PBEsol run on orthorhombic Sn4Ga2Pt2SrBa [Amm2] finished: mean density of states in a window of roughly ±0.4 eV centred on E_F = 0.349 states/eV per atom, G_H = 31.17 GPa, Hill Young's modulus E_H = 81.50 GPa, highest zone-center phonon frequency of the computed cell = 211.8 1/cm, energy of mixing ΔE_mix (reference states: BaPtGaSn2 and SrPtGaSn2, both in space group I4mm) = 0.837 meV atom⁻¹, Hill-averaged Poisson ratio = 0.307
BEEF-vdW run on AgB [R-3m] finished: calculated VBM–CBM gap = 0.00 eV
HISS run on monoclinic V2Sc2O7 [C2/m] finished: average volume per atom = 12.6 Å^3/atom
HSE06 run on tetragonal SnAlAuS4 [I-4], constrained to the AgAlSnS4 lattice (remark: without LO-TO splitting) finished: top zone-centre optical mode = 444 1/cm
r²SCAN run on monoclinic Cd3ZnO2S2 [C2] finished: average volume per atom = 18.8 Å^3/atom
HSE06 run on HP-bismuth trioxide, +1.6% equibiaxial strain in (0001) finished: calculated smallest direct gap = 2.760 eV, total energy per atom referenced to zero strain = 2.088 meV atom⁻¹, average in-plane stress (σ_xx + σ_yy)/2 (tensile > 0) = 1.284 GPa; vs measured: unstrained Bi2O3 (β, tetragonal, P-421c): band gap = 2.58 eV
r2SCAN+D3(BJ) run on monoclinic GaSbSe [Pm] finished: unit cell dimension a = 6.314 Å, cell length b = 3.909 Å, lattice parameter c = 7.375 Å, ρ_calc = 5.117 g/cm^3, average nearest-neighbour interatomic distance = 2.510 Å, average distance from Ga to its 4 nearest neighbors = 2.511 Å
PBEsol run on monoclinic Al2ZnSe3S [Cm] finished: ε(0) = 9.2